Simulation summary

## reaction Cu(P(CH3)3)(acac)* → Cu(acac)* + P(CH3)3* on Al-terminated θ-CuAl2(001) precovered with 1.6 acac per nm², 1.83 nm² cell, acac: acetylacetonate
rev-vdW-DF2 results
remark: the saddle has no imaginary mode on a rigid slab; the surface itself rearranges
transition-state Cu–P bond length for the bond being broken: 3.09 Å
total net Bader charge of the adsorbed species in the TS geometry: -3.29 e
zero-point energy correction to the forward activation energy: -0.01 eV